r2SCAN meta-GGA predicts that a freestanding [110]-oriented nanowire, 0.44 nm in diameter, of cubic rhodium silicide (RhSi) in P2<sub>1</sub>3 (periodic Rh<sub>4</sub>Si<sub>4</sub> cell of 8 atoms, current parallel to the wire, at 300 K) (remark: not checked against measurements; partly reconstructed from the ideal cut) has a ballistic conductance of 1.24 G₀, a ballistic conductance per cross-sectional area of 0.618 ×10¹⁵ S/m², a ratio to the bulk's ballistic conductance per area of 6.30 and a ratio to the bulk's conductivity (at the same constant relaxation time) of 9.10.
RPBE on rescaled r2SCAN geometries predicts that a freestanding [010]-oriented nanowire, 0.44 nm in diameter, of orthorhombic titanium silicide (TiSi<sub>2</sub>) in Fddd (axes chosen so that a < b < c, 9-atom Ti<sub>3</sub>Si<sub>6</sub> repeat unit, axial transport at 300 K) (remark: not checked against measurements; partly reconstructed from the ideal cut; gapped, so only thermal carriers conduct and the value is very unsure) has a ballistic conductance of 0.0005 G₀, a ballistic conductance per cross-sectional area of 0.0003 ×10¹⁵ S/m², a ratio to the bulk's ballistic conductance per area of 0.0004 and a ratio to the bulk's conductivity (at the same constant relaxation time) of 0.0001.
r2SCAN meta-GGA predicts that a freestanding [110]-oriented nanowire, 0.47 nm in diameter, of cubic Al-Sc compound Al<sub>3</sub>Sc in Pm-3m (periodic Al<sub>4</sub>Sc<sub>2</sub> cell of 6 atoms, current parallel to the wire, at 300 K) (remark: not checked against measurements; another spin state competes) has a ballistic conductance of 2.10 G₀, a ballistic conductance per cross-sectional area of 0.918 ×10¹⁵ S/m², a ratio to the bulk's ballistic conductance per area of 1.61 and a ratio to the bulk's conductivity (at the same constant relaxation time) of 0.793.
PBEsol + non-self-consistent spin-orbit coupling on rescaled r2SCAN geometries gives a free-standing 0.57 nm diameter [111] nanowire of RhAl in Pm-3m (10 atoms per repeat, as Al5Rh5, 300 K, current along the wire) (remark: not checked against measurements; gapped, so only thermal carriers conduct and the value is very unsure) a ballistic conductance of 1.03 G₀, a ballistic conductance per cross-sectional area of 0.312 ×10¹⁵ S/m², a ratio to the bulk's ballistic conductance per area of 0.726 and a ratio to the bulk's conductivity (at the same constant relaxation time) of 0.233.